Computed values

We ran PBEsol on NbSb2 (No. 12) and found that its Sb-site bond distance averaged over the first neighbor shell is 2.992 Å.